Calculations on Cu5NiSn2 [Amm2] with WC yield a DOS within ~0.2 eV of E_F of 0.399 states/eV per atom.

Calculations on TaWSSe3 [P3m1] with r2SCAN+rVV10 yield a DOS within ~0.2 eV of E_F of 0.404 states/eV per atom.

With WC, we obtain for Mo2NbN3 [Immm] a DOS within ~0.2 eV of E_F of 0.618 states/eV per atom.

Calculations on an atomically thin sheet of NiO (at the lattice parameters of SnO) with optB88-vdW yield a DOS within ~0.2 eV of E_F of 1.104 states/eV per atom.

With DFT-LDA, we obtain for half-Heusler CuCdSb a DOS within ~0.2 eV of E_F of 0.293 states/eV per atom and a mean Fermi speed of 8.955 10⁵ m/s.

With r²SCAN, we obtain for TaN [P63/mmc] a DOS within ~0.2 eV of E_F of 0.143 states/eV per atom.

Calculations on Mn2Sb [P4/nmm] (ferromagnetic (100) planes stacked antiferromagnetically) with WC yield a DOS within ~0.2 eV of E_F of 1.089 states/eV per atom.

Calculations on HfZrSiGe [Pm] ((001) in-plane biaxial strain of -2%) with WC yield a DOS within ~0.2 eV of E_F of 0.306 states/eV per atom.